Simulation summary

r²SCAN predicts that an O atom (bonded to 3 In; 2.77 Å from the defect) at an O vacancy holding one H (charge +1; as H on metal; the missing O was bonded to 3 In and 1 Ga; nearest metals Ga at 1.9 Å, In at 2.5 Å, In at 2.5 Å, In at 2.6 Å and Ga at 3.3 Å) in underdense amorphous InGaZnO4 of density 5.53 g/cm³ (remark: not checked against measurements; a learned potential made the glass; without the cell's charged background, about 0.2 eV higher per unit of positive charge; with the core hole its sign may differ) has an initial-state ΔBE(O 1s) vs. the O mean in the defect-free film of 0.05 eV and an initial-state chemical shift of the O 1s XPS binding energy from the same atom's defect-free value of 0.30 eV.